DFT results

Compound  Space group  Case  observed  Theory  Remark  Result
Cs2CuMnI2Cl4  Fmmm, no. 69  -  -  r2SCAN meta-GGA  -  average distance between each I atom and its closest neighbour 2.675 Å
RuPtNi2Al4  P4/mmm, no. 123  Ag(Pt) center, 1 out of 4  -  r2SCAN+SOC  -  density of states within about 0.4 eV of the Fermi energy 0.380 states/eV per atom
AgCuSb(100) surface  I4/mmm, no. 139  slab thickness = 8.3 Å  -  GGA-PBEsol  -  vacuum work function 4.43 eV
W2SeTe3  Pm  sheet, 4 layers  -  r2SCAN+D3(BJ)  -  density of states within about 0.2 eV of the Fermi energy 0.169 states/eV per atom
Y2Pt9Sb  P4/mmm  -  -  r2SCAN meta-GGA  -  density of states within about 0.4 eV of the Fermi energy 0.467 states/eV per atom
CsLiI2  Immm, no. 71  V(Cs)⁰ center, 32 atoms/cell  -  r2SCAN meta-GGA  -  mean radial shift ⟨Δr⟩ of the defect's first neighbours (negative if inward) 0.034 Å; largest displacement of a host atom 0.245 Å
MgPt5Pd2  I4/mmm  (100) surface, 3.9 Å film  -  GGA-PBEsol  doubtful  density of states within about 0.2 eV of the Fermi energy 1.327 states/eV per atom
LaRu2GeP  I4mm, no. 107  V(Ru)⁰ center, 25 atoms/cell  -  GGA-PBEsol  -  density of states within about 0.4 eV of the Fermi energy 0.497 states/eV per atom
TiPtSi  P6_3mc, no. 186  Ti(Si)⁰ center, 36 atoms/cell  -  GGA-PBEsol  -  density of states within about 0.4 eV of the Fermi energy 0.555 states/eV per atom
NiCu2Al  I-4m2  neutral Cu vacancy (site 1 of 2), 32-atom cell, from the pure elements  -  vdW-DF  doubtful: it includes the strain energy of another functional's geometry  formation enthalpy 0.52 eV
YCuS2  Pnma, no. 62  As(S) center (4-fold site), 1 out of 16  -  r2SCAN meta-GGA  -  unit cell dimension a 13.58 Å; unit cell dimension b 3.941 Å; unit cell dimension c 6.243 Å; mean shortest interatomic distance from the doping site 2.351 Å; relative change in volume per atom 0.865 %
Hf3PdNiAuAl3  P3, no. 143  V(Hf)⁰ center, 27 atoms/cell  -  HSE06 hybrid DFT  -  density of states within about 0.4 eV of the Fermi energy 0.420 states/eV per atom
KNa2VO4  -  (100) slab, about 14 Å thick, orientation given in the ordered crystal's axes, with selenium in place of the outermost oxygen  -  HSE06 hybrid DFT  -  electron affinity χ 4.05 eV
HgZn2Te3  Cm, no. 8  V(Hg)⁰ center (site 1 of 2), 36 atoms/cell  -  r2SCAN+D4  -  calculated maximum gap around the Fermi energy 1.038 eV; calculated energy of the lowest unoccupied state relative to the highest occupied state 0.000 eV
magnesium nitride  Ia-3, no. 206  -  band gap = 2.8 eV (anti-bixbyite)  DD-r2SCANH  -  calculated maximum gap around the Fermi energy 3.516 eV; calculated energy of the lowest unoccupied state relative to the highest occupied state 3.516 eV
Co2WSi2(100) surface  I4/mmm, no. 139  slab thickness = 7.0 Å  -  r2SCAN meta-GGA  -  density of states within about 0.2 eV of the Fermi energy 0.729 states/eV per atom
TiV8Mo3  P3m1, no. 156  Mn(V) center (site 1 of 4), 1 out of 24  -  r2SCAN meta-GGA  -  density of states within about 0.4 eV of the Fermi energy 0.711 states/eV per atom
InGa3Se3S  -  V(Se)⁰ center (next to 3 Ga) in a sheet, 48 atoms/cell  -  PBEsol+D3(BJ)  -  calculated maximum gap around the Fermi energy 1.030 eV; calculated energy of the lowest unoccupied state relative to the highest occupied state 1.030 eV
Ir7Zn  Fm-3m, no. 225  C(i)⁰ center, supercell size: 32 atoms, chemical potential limit: Ir-rich  -  r2SCAN+SOC  doubtful  formation enthalpy 1.64 eV
V2IrTe6  C2/m, no. 12  -  -  HSE06 hybrid DFT  -  total magnetic moment per atom 0.38 Bohr magnetons per atom
titanium tritelluride  P2_1/m, no. 11  -  -  rev-vdW-DF2  -  density of states within about 0.4 eV of the Fermi energy 0.410 states/eV per atom
FeCoNi3  Cmcm, no. 63  -  -  MEAM (force field)  -  wavenumber of the lowest-lying optical phonon at the Brillouin zone centre (negative if imaginary) 118.2 cm⁻¹
LaIrAl2(11-20) surface  R3m, no. 160  slab thickness = 10.9 Å  -  vdW-DF3-opt2  -  vacuum work function 3.97 eV
Ni4Zn(100) surface  I4/m, no. 87  slab thickness = 8.3 Å  -  HSE06 hybrid DFT  doubtful  vacuum work function 4.15 eV
Zn2SeTe  R3m  neutral Zn-on-Te antisite, 28-atom cell  undoped ZnSe0.5Te0.5 (alloy, F-43m): band gap = 2.3 eV  DFT-LDA  -  calculated maximum gap around the Fermi energy 0.800 eV; calculated energy of the lowest unoccupied state relative to the highest occupied state 0.000 eV
strontium stannate  Cmcm, no. 63  Bi(Sn) center, 1 out of 6  -  r2SCAN+rVV10  doubtful: the moment doesn't fit the electron count, so bands are partly filled on this k-mesh  cell spin magnetic moment 0.778 μB; maximum site-projected spin moment 0.102 μB
Ni8P  I4/mmm, no. 139  -  -  PET-OMat-S (machine-learned potential)  -  volume 10.6 A^3/atom
Pt4AgZn5  P4/mmm, no. 123  -  -  MS-PBEl  -  density of states within about 0.2 eV of the Fermi energy 0.235 states/eV per atom
calcium metaniobate  C2/m, no. 12  -  -  GGA-PBEsol  doubtful  hole effective mass (harmonic mean over directions) 1.376 m_e
In7Sn3  P6_3mc, no. 186  -  -  GGA-PBEsol  -  unit cell dimension a 10.25 Å; unit cell dimension c 5.875 Å
NiAgCu4Al2(11-20) surface  R3m, no. 160  slab thickness = 4.1 Å  -  EAM (force field)  -  E_surf 1.29 J/m²
Sc2IrO6  P42/mnm  neutral F interstitial, 36-atom cell, from the pure elements  -  r2SCAN+rVV10  -  formation enthalpy -0.99 eV